DFT results

[HSE06 on r²SCAN geometries] non-crystalline Ga-Zn oxide of metal composition Ga:Zn = 5:1, Ga atom (neighbours O at 1.82, 1.86, 1.90 and 1.94 Å; nearest metal Ga at 2.94 Å; 2.2 Å from the defect) at an O vacancy (charge +2; the missing O was bonded to 3 Ga; nearest metals Ga at 2.2 Å, Ga at 2.3 Å, Ga at 2.4 Å, Ga at 2.9 Å and Ga at 3.3 Å) (remark: such values missed their lab check; a learned potential made the glass): ⁷¹Ga quadrupolar coupling constant C_Q = -24.6 MHz, EFG asymmetry parameter η = 0.24
[r2SCAN] non-crystalline In-Ga oxide of metal composition In:Ga = 1:5, Ga atom (bonded to 5 O; 3.11 Å from the defect) at an O vacancy (charge +2; the missing O was bonded to 1 In and 2 Ga; nearest metals Ga at 2.4 Å, Ga at 2.6 Å, In at 2.6 Å, In at 3.0 Å and Ga at 3.1 Å) (remark: such values missed their lab check; a learned potential made the glass; includes a lasting rearrangement of the glass): ⁷¹Ga quadrupolar coupling constant C_Q = -12.8 MHz, EFG asymmetry parameter η = 0.84
[HSE06 on r²SCAN geometries] a-InGaZnO4 obtained at a quenching rate of 3 K ps⁻¹, Ga atom (bonded to 4 O; 3.96 Å from the defect) at interstitial H (charge -1; as H on metal; nearest metals Zn at 1.6 Å, Ga at 1.7 Å, Zn at 3.0 Å, Ga at 3.2 Å and In at 3.3 Å) (remark: such values missed their lab check; a learned potential made the glass; usually not the lowest form at this charge): ⁷¹Ga quadrupolar coupling constant C_Q = 13.5 MHz
[r²SCAN with semicore states] non-crystalline In-Ga oxide of metal composition In:Ga = 2:1, Ga atom (bonded to 4 O at 1.76 to 1.95 Å), defect-free, quenched sample 7 (remark: such values missed their lab check; a learned potential made the glass): ⁷¹Ga quadrupolar coupling constant C_Q = -29.2 MHz
[r²SCAN with semicore states] non-crystalline In-Ga oxide of metal composition In:Ga = 1:2, Ga atom (bonded to 4 O at 1.82 to 1.92 Å), defect-free, quenched sample 8 (remark: such values missed their lab check; a learned potential made the glass): ⁷¹Ga quadrupolar coupling constant C_Q = -16.1 MHz
[LAK on r²SCAN geometries] non-crystalline Ga-Zn oxide of metal composition Ga:Zn = 1:5, Ga atom (bonded to 4 O at 1.81 to 1.91 Å), defect-free, quenched sample 3 (remark: such values missed their lab check; a learned potential made the glass): ⁷¹Ga quadrupolar coupling constant C_Q = 22.2 MHz
[LAK on r²SCAN geometries] amorphous In-Ga-Zn oxide (In:Ga:Zn = 2:3:1), Ga atom (bonded to 4 O at 1.83 to 1.86 Å) (the 3rd highest in coupling of 3 such), defect-free, quenched sample 7 (remark: such values missed their lab check; a learned potential made the glass): ⁷¹Ga quadrupolar coupling constant C_Q = -7.5 MHz
[LAK on r²SCAN geometries] non-crystalline Ga-Zn oxide of metal composition Ga:Zn = 2:1, Ga atom (bonded to 4 O at 1.82 to 1.92 Å), defect-free, quenched sample 3 (remark: such values missed their lab check; a learned potential made the glass): ⁷¹Ga quadrupolar coupling constant C_Q = 21.5 MHz
[r²SCAN with semicore states] non-crystalline Ga-Zn oxide of metal composition Ga:Zn = 1:1, Ga atom (bonded to 5 O at 1.83 to 2.33 Å), defect-free, quenched sample 8 (remark: such values missed their lab check; a learned potential made the glass): ⁷¹Ga quadrupolar coupling constant C_Q = 22.8 MHz
[r2SCAN] amorphous form of Ga2O3, Ga atom (bonded to 4 O; 2.57 Å from the defect) at interstitial H (charge +1; as a hydroxyl; nearest metals Ga at 2.4 Å, Ga at 2.4 Å, Ga at 2.5 Å, Ga at 2.5 Å and Ga at 2.6 Å) (remark: such values missed their lab check; a learned potential made the glass): ⁷¹Ga quadrupolar coupling constant C_Q = 13.2 MHz, EFG asymmetry parameter η = 0.80
[LAK on r²SCAN geometries] amorphous In-Ga-Zn oxide (In:Ga:Zn = 3:2:1), Ga atom (bonded to 5 O at 1.86 to 2.04 Å), defect-free, quenched sample 7 (remark: such values missed their lab check; a learned potential made the glass): ⁷¹Ga quadrupolar coupling constant C_Q = 11.8 MHz
[r2SCAN] a-In–Ga–Zn–O with cation ratio In:Ga:Zn = 1:3:6, Ga atom (bonded to 5 O; 3.13 Å from the defect) at interstitial H (charge -1; as H on metal; nearest metals Zn at 1.7 Å, Zn at 1.8 Å, Zn at 1.9 Å, Zn at 2.4 Å and Ga at 3.1 Å) (remark: such values missed their lab check; a learned potential made the glass; usually not the lowest form at this charge; includes a lasting rearrangement of the glass): ⁷¹Ga quadrupolar coupling constant C_Q = 13.4 MHz, EFG asymmetry parameter η = 0.60
[LAK on r²SCAN geometries] a-In–Ga–Zn–O with cation ratio In:Ga:Zn = 3:1:1, Ga atom (bonded to 4 O; 3.92 Å from the defect) at an O vacancy (charge +2; the missing O was bonded to 4 In; nearest metals In at 2.2 Å, In at 2.5 Å, In at 2.6 Å, In at 2.7 Å and In at 3.1 Å) (remark: such values missed their lab check; a learned potential made the glass): ⁷¹Ga quadrupolar coupling constant C_Q = -12.0 MHz
[HSE06 on r²SCAN geometries] a-In–Ga–Zn–O with cation ratio In:Ga:Zn = 1:3:2, Ga atom (bonded to 4 O; 2.43 Å from the defect) at an O vacancy with one H 3.8 Å away (charge -1; as H on metal; the missing O was bonded to 3 Ga; the metals nearest to the vacant site are Ga at 1.4 Å, In at 2.1 Å, Zn at 2.4 Å, Ga at 3.3 Å and Ga at 3.4 Å) (remark: such values missed their lab check; a learned potential made the glass; metals trap two of the electrons, and in HSE06 such forms are almost never as stable as charge +1; the sign means little, as η is near 1): ⁷¹Ga quadrupolar coupling constant C_Q = 21.5 MHz
[r²SCAN with semicore states] a-In–Ga–Zn–O with cation ratio In:Ga:Zn = 1:4:1, Ga atom (bonded to 4 O at 1.83 to 1.89 Å) (the higher in coupling of 2 such), defect-free, quenched sample 4 (remark: such values missed their lab check; a learned potential made the glass): ⁷¹Ga quadrupolar coupling constant C_Q = 17.1 MHz
[LAK on r²SCAN geometries] amorphous In-Ga oxide (In:Ga = 1:1), Ga atom (bonded to 5 O at 1.84 to 2.02 Å), defect-free, quenched sample 5 (remark: such values missed their lab check; a learned potential made the glass; the sign means little, as η is near 1): ⁷¹Ga quadrupolar coupling constant C_Q = -8.9 MHz
[LAK on r²SCAN geometries] non-crystalline Ga-Zn oxide of metal composition Ga:Zn = 1:2, Ga atom (bonded to 4 O; 2.89 Å from the defect) at an O vacancy holding two H (charge +2; as one H on metal and a hydroxyl; the missing O was bonded to 1 Ga and 3 Zn; nearest metals Zn at 1.7 Å, Zn at 2.0 Å, Zn at 2.9 Å, Ga at 3.0 Å and Zn at 3.1 Å) (remark: such values missed their lab check; a learned potential made the glass; includes a lasting rearrangement of the glass): ⁷¹Ga quadrupolar coupling constant C_Q = -14.1 MHz
[LAK on r²SCAN geometries] non-crystalline In-Ga oxide of metal composition In:Ga = 3:1, Ga atom (bonded to 4 O; 3.34 Å from the defect) at an O vacancy (charge +2; the missing O was bonded to 3 In and 1 Ga; nearest metals In at 2.1 Å, Ga at 2.4 Å, In at 2.5 Å, In at 2.7 Å and Ga at 3.3 Å) (remark: such values missed their lab check; a learned potential made the glass): ⁷¹Ga quadrupolar coupling constant C_Q = 10.4 MHz